- SrCm2HfO6 (P21): HSE06 hybrid DFT theoretical band gap 5.0 eV
- GaMoF6 (R-3): r2SCAN+U theoretical band gap 4.4 eV